Computed values

r2SCAN+rVV10 gives tetragonal Cs2IrO2Cl4 (I4/mmm) a volume magnetization μ_0M of 0.048 T.

DFT (r2SCAN) gives orthorhombic BaSr4U3O14 (Cmce) a mean atomic volume of 16 A^3/atom.

DFT (r2SCAN) predicts that HfZrFe2Ir2Al2 (P-4m2) has an E_hull of 87 meV/atom, a cohesive energy of the solid of 6.03 eV/atom, a mass per unit volume of 11.62 g/cm³ and an E_form (SOC) of -0.677 eV/atom.

DFT (r2SCAN) gives orthorhombic Y3Mg2Pd2CuAl (Amm2) a R(450 nm) of 53 %, a R(550 nm) of 56 %, a R(633 nm) of 59 % and a R(650 nm) of 59 %.

r2SCAN+U gives monoclinic Cu3Ga2(SeO3)6 (P21/c) an average volume of copper atoms by Bader partitioning of 10.4 Å3, an average volume of gallium atoms by Bader partitioning of 7.1 Å3, an average volume of selenium atoms by Bader partitioning of 14.8 Å3 and an average volume of oxygen atoms by Bader partitioning of 13.7 Å3.

DFT (r2SCAN) gives orthorhombic Zr3Ir4Ge2Si2 (Immm) a lightness (L*) of 74, a CIE a* of 1, a b* coordinate in CIELAB colour space of -1 and a CIELAB chroma C* of 1.

r2SCAN+rVV10 predicts that rhombohedral RbK2TlBr6 (R3) has an energy separation ΔE to the next valence band of 0.00 eV.

r2SCAN+U+rVV10 predicts that Cs2WI6 (Fm-3m) has a formation energy from the elements of -0.9 eV/atom.